According to r²SCAN, Ga_i migration in theta-Al2O3 (path: the lowest for long-range travel along one line, charge +3) (remark: not checked against measurements) has a migration barrier of 0.68 eV.

At the RPBE on r2SCAN geometries level, vacancy-assisted calcium migration in Rh1 Si1 [Pnma] (Si sublattice, paired with V_Si, lattice parameters b < a < c) (remark: not checked against measurements; an upper bound; activation energies built on it missed their lab check) shows a migration barrier (along [010]) of 1.84 eV, a upper bound on the migration barrier (in all three dimensions) of 2.42 eV and a top of the highest hop in which the guest moves (above the lowest guest-vacancy pair) of 0.46 eV.

At the RPBE level, diffusion of the interstitial N along the coincidence interface of tetragonal MoSi2(110) with β-Si3N4(0001) (matched at 3:1 surface cells, rotated by 29.9°, Si3N4 strained by 3.1% and 2.8%) (remark: the same calculation in r2SCAN missed its lab check; an idealized interface) shows a migration barrier (along [-111]) of 2.07 eV, a migration barrier (in the plane, perpendicular to [-111]) of 2.07 eV, a migration barrier in the easiest direction minus the bulk's of 1.21 eV and a migration barrier in the easiest direction minus the bulk's, plus the segregation energy of -2.69 eV.

According to PBEsol, diffusion of the pair of substitutional W and a vacancy on Al sites in bulk CsCl-type RhAl (remark: not checked against measurements; not relaxed in its magnetic state) has a migration barrier of 3.69 eV.

According to RPBE on r2SCAN geometries, vacancy-assisted titanium migration in Mo1 P1 [P-6m2] (occupying the Mo lattice site, associated with a missing Mo atom) (remark: not checked against measurements; a structure wasn't relaxed in its final electronic state; a saddle isn't fully relaxed; activation energies built on it missed their lab check) has a migration barrier (within the (001) plane) of 3.83 eV, a upper bound on the migration barrier (in all three dimensions) of 5.06 eV and a top of the highest hop in which the guest moves (above the lowest guest-vacancy pair) of 2.77 eV.

At the optB86b-vdW on r2SCAN geometries level, Bi migration by the vacancy mechanism in Ti2AlN [P63/mmc] (on Al's site, paired with a vacancy of Al) (remark: not checked against measurements; activation energies built on it missed their lab check) shows a migration barrier (within the (001) plane) of 0.76 eV and a top of the highest hop in which the guest moves (above the lowest guest-vacancy pair) of 0.48 eV.

At the optB86b-vdW on r2SCAN geometries level, Rh_i migration in C1 Mo1 [P-6m2] (remark: not checked against measurements) shows a migration barrier (within the (001) plane) of 1.00 eV, a upper bound on the migration barrier (in all three dimensions) of 2.92 eV, a solution energy at the highest saddle (against bulk Rh) of 9.85 eV, an energy of the true interstitial above the lowest form, where it takes a host atom's site of 0.38 eV and a migration barrier as a true interstitial, never resting on a host atom's site of 2.53 eV.

At the PBEsol on r2SCAN geometries level, Bi_i migration in N5 Ta4 [I4/m] (remark: not checked against measurements; a lower path may be missing) shows a migration barrier (along [001]) of 4.80 eV, a upper bound on the migration barrier (in all three dimensions) of 5.19 eV, a solution energy at the highest saddle (against bulk Bi) of 12.42 eV and a migration barrier as a true interstitial, never resting on a host atom's site of 4.86 eV.

According to RPBE on r2SCAN geometries, Be migration by the vacancy mechanism in Ta2N [P-31m] (on Ta's site, paired with a vacancy of Ta) (remark: not checked against measurements; activation energies built on it missed their lab check) has a migration barrier (within the (001) plane) of 2.98 eV, a upper bound on the migration barrier (in all three dimensions) of 3.34 eV and a top of the highest hop in which the guest moves (above the lowest guest-vacancy pair) of 2.98 eV.

According to r²SCAN, Au_i migration in zinc-blende AlAs (path: the lowest for long-range travel, charge +1) (remark: not checked against measurements) has a migration barrier of 0.23 eV.

At the RPBE on r2SCAN geometries level, vacancy-assisted osmium migration in Rh [Fm-3m] (occupying the Rh lattice site, associated with a missing Rh atom) (remark: not checked against measurements) shows a migration barrier (in all three dimensions) of 2.42 eV, a top of the highest hop in which the guest moves (above the lowest guest-vacancy pair) of 2.42 eV and a solute-vacancy binding energy (positive if they attract) of 0.03 eV.

At the RPBE on r2SCAN geometries level, Ge migration by the vacancy mechanism in Ti2AlC [P63/mmc] (on Al's site, paired with a vacancy of Al) (remark: not checked against measurements; activation energies built on it missed their lab check) shows a migration barrier (within the (001) plane) of 0.86 eV and a top of the highest hop in which the guest moves (above the lowest guest-vacancy pair) of 0.66 eV.

According to RPBE on r2SCAN geometries, vacancy-assisted niobium migration in Al1 Ru1 [Pm-3m] (occupying the Al lattice site, associated with a missing Al atom) (remark: not checked against measurements; activation energies built on it missed their lab check) has a migration barrier (in all three dimensions) of 3.40 eV and a top of the highest hop in which the guest moves (above the lowest guest-vacancy pair) of 3.40 eV.

According to r²SCAN, diffusion of the interstitial B along the Σ3 (112)[1-10] symmetric tilt grain boundary in L12 Al3Sc (remark: not checked against measurements; a path might leave an antisite behind) has a migration barrier (along [11-1]) of 1.92 eV, a migration barrier in the easiest direction minus the bulk's of -0.33 eV and a migration barrier in the easiest direction minus the bulk's, plus the segregation energy of -1.54 eV.

According to PBEsol, diffusion of the pair of substitutional Cl and a vacancy on Ir sites in bulk CsCl-type IrAl (remark: not checked against measurements) has a migration barrier of 4.72 eV.

At the r²SCAN level, Os_i migration in Si2 W1 [I4/mmm] (remark: not checked against measurements) shows a migration barrier (within the (001) plane) of 2.75 eV and a migration barrier (in all three dimensions) of 3.12 eV.